* the reaction acac* + H2O* → Hacac* + OH* on Pt(111), Hacac: acetylacetone (enol), acac: acetylacetonate: optB88-vdW//rev-vdW-DF2 (remark: the same calculation in rev-vdW-DF2 missed its lab check; the top lies below the separated reactants or products) barrier height from the separately adsorbed reactants 0.22 eV